At the r²SCAN+rVV10 level, the (100) surface of orthorhombic OsB2 (Pmmn) (8.6 Å film) shows a density of electronic states g(E) within roughly 0.2 eV on either side of the Fermi level of 0.226 states/eV per atom. At the DFT-PBEsol level, a rock-salt cadmium selenide(001) slab (film thickness 11.3 Å) shows a density of electronic states g(E) within roughly 0.2 eV on either side of the Fermi level of 0.179 states/eV per atom. At the r²SCAN+D3(BJ) level, a Sb₂InP₃(112̄0) slab (P6̄m2, #187) (film thickness 4.6 Å) (remark: doubtful) shows a density of electronic states g(E) within roughly 0.2 eV on either side of the Fermi level of 0.449 states/eV per atom. At the DFT (LDA) level, the (110) surface of beta-brass (CuZn) (Pm3̄m, #221) (film thickness 6.3 Å) shows a density of electronic states g(E) within roughly 0.2 eV on either side of the Fermi level of 0.322 states/eV per atom. According to DFT-PBE, a S-phase MgCuAl₂(001) slab (film thickness 10.6 Å) has a density of electronic states g(E) within roughly 0.2 eV on either side of the Fermi level of 0.458 states/eV per atom. According to DFT (LDA), the (001) surface of TiW2 (Fmmm) (20.0 Å film) has a density of electronic states g(E) within roughly 0.2 eV on either side of the Fermi level of 1.002 states/eV per atom. At the DFT (LDA) level, a WC-type niobium nitride(112̄0) slab (film thickness 5.9 Å) shows a density of electronic states g(E) within roughly 0.2 eV on either side of the Fermi level of 0.652 states/eV per atom. According to DFT-PBE, a silicon carbide(101̄0) slab (P6₃/mmc, #194) (film thickness 12.5 Å) has a density of electronic states g(E) within roughly 0.2 eV on either side of the Fermi level of 0.374 states/eV per atom. According to DFT-PBE, MoSi2-type Au₂Al has a density of electronic states g(E) within roughly 0.2 eV on either side of the Fermi level of 0.236 states/eV per atom and an average band velocity magnitude at EF of 11.64 10⁵ m/s. According to DFT (r2SCAN), IrPdGe₂ (Pmc2₁, #26) has a density of electronic states g(E) within roughly 0.2 eV on either side of the Fermi level of 0.168 states/eV per atom. According to DFT (r2SCAN), the (110) surface of δ-TiH2 (Fm-3m) (6.2 Å film) has a density of electronic states g(E) within roughly 0.2 eV on either side of the Fermi level of 0.580 states/eV per atom. At the DFT (r2SCAN) level, an atomically thin sheet of TiSnSe₄ (P2/m, #10) (1L) shows a density of electronic states g(E) within roughly 0.2 eV on either side of the Fermi level of 0.216 states/eV per atom. According to r²SCAN+rVV10, ZrWN₂ (P6̄m2, #187) has a density of electronic states g(E) within roughly 0.2 eV on either side of the Fermi level of 0.375 states/eV per atom and an average band velocity magnitude at EF of 6.138 10⁵ m/s. At the DFT-PBEsol level, a CoNiCu(100) slab (Imm2, #44) (film thickness 3.7 Å) shows a density of electronic states g(E) within roughly 0.2 eV on either side of the Fermi level of 1.309 states/eV per atom, a near-EF spin polarization of -75.41 % and a largest atomic spin magnetic moment of 1.882 μ_B. At the DFT-PBEsol level, a RhPb₂(101) slab (I4/mcm, #140) (film thickness 6.6 Å) shows a density of electronic states g(E) within roughly 0.2 eV on either side of the Fermi level of 0.554 states/eV per atom. At the DFT-PBEsol level, the (0001) surface of AgMg3 (P63/mmc) (4.9 Å film) shows a density of electronic states g(E) within roughly 0.2 eV on either side of the Fermi level of 0.565 states/eV per atom. According to DFT-PBE, a (101)-oriented film of NiFe (thickness ≈ 10 Å, indexed as {111} in the underlying cubic cell) has a density of electronic states g(E) within roughly 0.2 eV on either side of the Fermi level of 0.869 states/eV per atom, a near-EF spin polarization of -57.91 % and a largest atomic spin magnetic moment of 2.749 μ_B. According to DFT (LDA), a CoRu(110) slab (P4/mmm, #123) (film thickness 10.8 Å) has a density of electronic states g(E) within roughly 0.2 eV on either side of the Fermi level of 1.661 states/eV per atom and a largest atomic spin magnetic moment of 0.391 μ_B. According to DFT-PBE, the (001) surface of HfTa2C3 (Immm) (4.8 Å film) has a density of electronic states g(E) within roughly 0.2 eV on either side of the Fermi level of 0.670 states/eV per atom. At the DFT-PBE level, a Sn₂CGe(101̄0) slab (P6₃mc, #186) (film thickness 13.5 Å) (remark: doubtful) shows a density of electronic states g(E) within roughly 0.2 eV on either side of the Fermi level of 0.477 states/eV per atom. At the DFT (r2SCAN) level, a RuTi(110) slab (Pm3̄m, #221) (film thickness 12.8 Å) shows a density of electronic states g(E) within roughly 0.2 eV on either side of the Fermi level of 0.552 states/eV per atom. According to DFT-PBE, a TiNiSi-type MnCoSi(100) slab (film thickness 5.7 Å) has a density of electronic states g(E) within roughly 0.2 eV on either side of the Fermi level of 0.567 states/eV per atom, a near-EF spin polarization of -11.94 % and a largest atomic spin magnetic moment of 3.294 μ_B. At the rVV10 level, an α-molybdenum disilicide(001) slab (film thickness 11.7 Å) shows a density of electronic states g(E) within roughly 0.2 eV on either side of the Fermi level of 0.334 states/eV per atom. At the AM05 level, an YAlSi(100) slab (Cmcm, #63) (film thickness 4.0 Å) shows a density of electronic states g(E) within roughly 0.2 eV on either side of the Fermi level of 0.469 states/eV per atom. At the r²SCAN+rVV10 level, the (010) surface of TiCoSi4 (Amm2) (6.9 Å film) shows a density of electronic states g(E) within roughly 0.2 eV on either side of the Fermi level of 0.380 states/eV per atom. At the DFT-PBEsol level, an ordered W₀.₅Mo₀.₅Si₂(100) slab (C2/m, #12) (film thickness 15.7 Å) shows a density of electronic states g(E) within roughly 0.2 eV on either side of the Fermi level of 0.320 states/eV per atom. At the DFT (LDA) level, a nickel monoaluminide(112̄0) slab (R3̄m, #166) (film thickness 8.1 Å) shows a density of electronic states g(E) within roughly 0.2 eV on either side of the Fermi level of 0.579 states/eV per atom. At the DFT (r2SCAN) level, PtCu2 (Immm) shows a density of electronic states g(E) within roughly 0.2 eV on either side of the Fermi level of 0.381 states/eV per atom and an average band velocity magnitude at EF of 6.904 10⁵ m/s. At the DFT (LDA) level, a sheet of AlVTe4 (P2/m) (2 layers) shows a density of electronic states g(E) within roughly 0.2 eV on either side of the Fermi level of 0.616 states/eV per atom and a near-EF spin polarization of 25.20 %. According to PBE+D3(BJ), an atomically thin sheet of BiTaSe₄ (Cm, #8) (N = 2 layers) has a density of electronic states g(E) within roughly 0.2 eV on either side of the Fermi level of 0.265 states/eV per atom. At the optB86b-vdW level, a (110)-oriented film of tungsten (~11 Å thick, outermost W replaced by Ag) shows a density of electronic states g(E) within roughly 0.2 eV on either side of the Fermi level of 0.667 states/eV per atom. According to DFT-PBEsol, a KIn₃(110) slab (Fm3̄m, #225) (film thickness 8.0 Å) (remark: doubtful) has a density of electronic states g(E) within roughly 0.2 eV on either side of the Fermi level of 0.436 states/eV per atom.